First-principles data

When rhombohedral BiFeO3 (R3c) is calculated with a learned potential, on slabs that it relaxed and DFT didn't, the ⟨γ⟩_Wulff (MLIP-relaxed slabs, not DFT-relaxed) is 0.997 J/m^2, the relative area of the predominant {hkl} family on the equilibrium crystal shape (ECS), from MLIP-optimized slabs without DFT reoptimization is 62 %, the flatness of the Wulff construction from slabs optimized with a machine-learned interatomic potential and not with DFT is 1, the equilibrium crystal shape (ECS) elongation from MLFF-relaxed slabs without DFT relaxation is 1.03 and the sphericity of the equilibrium crystal shape from slabs relaxed with a machine-learning potential rather than DFT is 0.91.